- cubic Ba₃SiO₅ [#215], antimony dopant on a silicon site (SbSi), 1 in every 4 substituted: r²SCAN substitution energy 7.04 eV
- tetragonal Hf₂TaIr [#123], platinum dopant on an iridium site (PtIr), 1 in every 8 substituted: MACE-MPA-0 (machine-learned potential) substitution energy -0.31 eV
- BaMgAu₂, (112̄0)-oriented film, film thickness ~14 Å, plane indexed on the ordered lattice: GGA-PBEsol workfunction 3.23 eV
- hexagonal MgGa₂ [#194], (0001) surface plane, 13.6 Å thick: optB86b-vdW workfunction 4.55 eV